Q: What does MACE-MPA-0 (machine-learned potential) give for AgHgPd2 (#12) (-1% equibiaxial strain in (010))?
A: The strain energy per atom is 1.656 meV atom⁻¹ and the avg. in-plane stress (+ = tension) is -1.516 GPa.

Task: estimate the SevenNet-0 (machine-learned potential) result for Al6CoPt3 (#156) (+1.6% equibiaxial strain in (0001)).
Answer: strain energy per atom 4.788 meV atom⁻¹ and avg. in-plane stress (+ = tension) 3.023 GPa

Q: What does PBEsol give for Ge3N8SiSn2 (#8) (+1.5% equibiaxial strain in (001))?
A: The strain energy per atom is 7.309 meV atom⁻¹ and the avg. in-plane stress (+ = tension) is 7.111 GPa.

Task: estimate the GFN1-xTB (tight binding) result for GaIn3N4 (#215) (+1.2% equibiaxial strain in (110)).
Answer: strain energy per atom 2.041 meV atom⁻¹ and avg. in-plane stress (+ = tension) 1.678 GPa

Task: estimate the PET-OMAD-S (machine-learned potential) result for kesterite Cu2Se4SnZn (#82) (ε_[110] = -2%, uniaxial).
Answer: strain energy per atom 1.972 meV atom⁻¹ and uniaxial stress (tension positive) -1.368 GPa

Q: What does Stillinger-Weber (force field) give for a sheet of Mo4SSe7 (biaxial in-plane strain ε = -1%)?
A: The strain energy per atom is 2.675 meV atom⁻¹ and the average in-plane stress (tensile positive) is -1.399 N/m.

Task: estimate the PBEsol result for Si2Sr (#213) (-3% equibiaxial strain in (111)).
Answer: strain energy per atom 20.03 meV atom⁻¹ and avg. in-plane stress (+ = tension) -4.758 GPa

Task: estimate the PBEsol result for a sheet of BiTeI (+1% biaxial strain in its plane).
Answer: strain energy per atom 1.001 meV atom⁻¹ and average in-plane stress (tensile positive) 0.348 N/m

Task: estimate the PET-OMAD-S (machine-learned potential) result for CGeSi2 (#156) ((0001) biaxial strain, ε_∥ = +1%, ε_⊥ = 0).
Answer: strain energy per atom 2.038 meV atom⁻¹ and avg. in-plane stress (+ = tension) 2.151 GPa

Task: estimate the GFN1-xTB (tight binding) result for Mo2Se7TeW2 (#8) (+0.75% equibiaxial strain in (100)) (remark: doubtful: it relaxed to a cell whose proportions differ from the given one's by over 8%).
Answer: strain energy per atom 1.080 meV atom⁻¹ and avg. in-plane stress (+ = tension) 1.196 GPa

Q: What does GFN1-xTB (tight binding) give for Ga3Al3As5Sb (P3m1) (-3% biaxial strain in the (10-10) plane)?
A: The strain energy per atom is 14.47 meV atom⁻¹ and the avg. in-plane stress (+ = tension) is -3.371 GPa.

Q: What does SevenNet-0 (machine-learned potential) give for B2HfO5 (#14) (shear strain of +6.75% between the [001] and [010] directions)?
A: The strain energy per atom is 16.39 meV atom⁻¹ and the shear stress τ is 8.972 GPa.

Task: estimate the optB88-vdW result for GaIn3Te4 (#97) (ε_[001] = -1.6%, uniaxial).
Answer: strain energy per atom 1.305 meV atom⁻¹ and uniaxial stress (tension positive) -0.789 GPa

Task: estimate the PBE+D3(BJ) result for WMo3S4Se4 (P3m1) (-1.2% biaxial strain in the (0001) plane).
Answer: strain energy per atom 4.566 meV atom⁻¹ and avg. in-plane stress (+ = tension) -3.193 GPa

Task: estimate the PET-OMat-S (machine-learned potential) result for MnS (#119) (-2% equibiaxial strain in (001)) (remark: doubtful).
Answer: strain energy per atom 2.486 meV atom⁻¹ and avg. in-plane stress (+ = tension) -0.910 GPa

Task: estimate the PBEsol result for Al2Ga4N3PSb2 (#6) (ε_[001] = +2.4%, uniaxial) (remark: doubtful).
Answer: strain energy per atom 3.807 meV atom⁻¹